Simulation summary

| crystal | system | method | remark | ¹⁷O QCC (C_Q) [MHz] | electric field gradient asymmetry parameter |
|---|---|---|---|---|---|
| low-density amorphous structure of InGaZnO$_4$ at 5.24 grams per cubic centimetre | O atom (of a hydroxyl; neighbours Ga at 1.89 Å (which has 4 O), Zn at 1.97 Å (4 O); H at 0.966 Å; 0.97 Å from the defect) at an O vacancy holding two H (charge +2; as one H on metal and a hydroxyl; the missing O was bonded to 2 Ga and 1 Zn; nearest metals Ga at 1.7 Å, Ga at 1.9 Å, In at 4.0 Å, Ga at 4.0 Å and Zn at 4.2 Å) | HSE06 on r2SCAN geometries | such values missed their lab check; a learned potential made the glass | 7.81 | 0.74 |